First-principles data

perovskite potassium magnesium trifluoride, Bi atom occupying a Mg lattice site, Bi doping level: 12.5%
functional: PBEsol
lattice constant a: 4.112 Å
mean distance from the doped site to its 6 nearest neighbours: 2.271 Å
change in volume per atom: 9.841 %

trigonal Gd1 N3 Y2 (P-3m1, no. 164)
functional: PBEsol
lattice constant a: 3.449 Å
lattice constant c: 8.452 Å
density: 7.190 g/cm³
mean distance to the nearest neighbour: 2.436 Å
shortest distance between two atoms: 2.432 Å